(100) tetragonal TmMn$_{2}$Ge$_{2}$ surface [I4/mmm], film thickness 3.9 Å by DFT-PBEsol → mean distance to the nearest neighbour 2.498 Å, distance between the film's outermost nuclei 2.591 Å, shortest distance between two atoms 2.386 Å
NiVO4 [C2/c], (110) surface, 4.5 Å film by PBEsol+SOC (remark: doubtful: it includes the strain energy of another functional's geometry) → surface energy 0.31 J/m²
tetragonal LaCoGe [P4/nmm], neutral Ge vacancy defect, 24-atom supercell by PBEsol+DMFT → largest lasting moment of a d shell in the paramagnet 0.346 μB, largest instantaneous moment of a d shell 1.470 μB
ZrTiW2Si8 [C222], neutral Ti-on-Si antisite (next to 5 Si, 1 Ti, 3 W and 1 Zr), 24-atom cell by DFT-r2SCAN → mean outward shift of the defect site's first shell of neighbours 0.020 Å, largest shift of a host atom 0.103 Å
orthorhombic Cs$_{2}$CdPb [Cmcm] by AM05 → formation energy -0.13 eV per atom
(001) monoclinic YBiO$_{4}$ surface [P2/c], film thickness 8.2 Å by DFT-PBEsol → ionization energy 7.27 eV
cubic ordered LuSe$_{0.25}$S$_{0.75}$ [Pm$\bar{3}$m] by DFT (LDA) → density of states within about 0.4 eV of the Fermi level 0.410 states/eV per atom
tetragonal Rh$_{3}$Ni$_{5}$ [I$\bar{4}$m2], neutral Rh vacancy defect (next to 10 Ni and 2 Rh), 32-site supercell, μ_Rh at the Rh-rich limit by DFT-r2SCAN → formation energy 1.67 eV
(100) orthorhombic BaRu$_{2}$Ge$_{2}$ surface [Fddd], film thickness 7.9 Å by DFT-HSE06 (remark: doubtful: it includes the strain energy of another functional's geometry) → surface energy 1.39 J/m²
L12 MnPt$_{3}$ [Pm$\bar{3}$m], substitutional Mg on the Pt site, substitution level 1/24 by DFT-HSE06 → density of states within about 0.4 eV of the Fermi level 0.455 states/eV per atom, spin polarisation near the Fermi level 6.15 %, largest spin moment on one atom 4.312 μB
ScTiSi [P4/nmm], (001) surface, 7.2 Å film by r2SCAN+rVV10 (remark: doubtful: it includes the strain energy of another functional's geometry) → surface energy 1.21 J/m²
(001) orthorhombic LaCoGe$_{2}$ surface [Cmcm], film thickness 8.4 Å by DFT-PBEsol → density of states within about 0.2 eV of the Fermi level 0.860 states/eV per atom
monoclinic FeMn$_{2}$S$_{4}$ [Cm] by DFT-HSE06 (remark: doubtful: the average over energy may be far from the value at the Fermi level itself, and can even change the other way) → density of states within about 0.4 eV of the Fermi level 0.176 states/eV per atom
(100) orthorhombic GaAl$_{4}$P$_{2}$As$_{3}$ surface [Imm2], film thickness 7.9 Å by DFT-r2SCAN → surface energy 0.88 J/m²
Au3Cu [Pm-3m] by DFT-HSE06 → calculated band gap 0.00 eV; vs measured: band gap = 0 eV (ordered L1_2, metallic, no gap)
(100) tetragonal ScFe$_{4}$P$_{2}$ surface [P4$_{2}$/mnm], film thickness 10.2 Å by DFT-HSE06 → calculated band gap 0.00 eV
Cd3Zn2S5 [Imm2], (100) surface, 7.9 Å film by PET-OMat-S (machine-learned potential) → surface energy 0.34 J/m²
(100) orthorhombic Ge$_{2}$Si$_{2}$C surface [Imm2], film thickness 5.4 Å by DFT-HSE06 (remark: doubtful: the cells may differ in a second way, such as a distortion that only some of them made, so their differences needn't come from the stated change) → work function 4.78 eV
tetragonal Sr$_{2}$PtAuAl$_{12}$ [I4/mmm] by DFT (LDA) → density of states within about 0.4 eV of the Fermi level 0.242 states/eV per atom, energy of mixing from SrPtAl6 and SrAuAl6 in the P4/mmm structure -6.615 meV/atom
tetragonal Na$_{4}$TcO$_{5}$ [I4], neutral Na vacancy defect, 30-atom supercell by DFT-r2SCAN → mean outward shift of the defect site's first shell of neighbours 0.128 Å, largest shift of a host atom 0.341 Å
corundum-type In2O3 [R-3c], P substituting for In, 1 in 16 by DFT-HSE06 → calculated widest gap near the Fermi level 1.629 eV, calculated gap between filled and empty levels 1.196 eV; vs measured: undoped In2O3 (corundum type, R-3c): band gap = 3.0 eV (approximate)
tetragonal Zn$_{4}$O$_{3}$S [I$\bar{4}$2m], substitutional As on the S site, substitution level 1/4 by DFT-HSE06 → calculated widest gap near the Fermi level 0.560 eV, calculated gap between filled and empty levels 0.000 eV, net spin moment of the cell 1 μB, largest spin moment on one atom 0.326 μB
SrPdGa2 [R-3m], (11-20) surface, 8.6 Å film by DFT-PBEsol → work function 3.54 eV
CuAlF6 [R-3], (11-20) surface, 9.7 Å film by DFT-HSE06 → calculated band gap 2.20 eV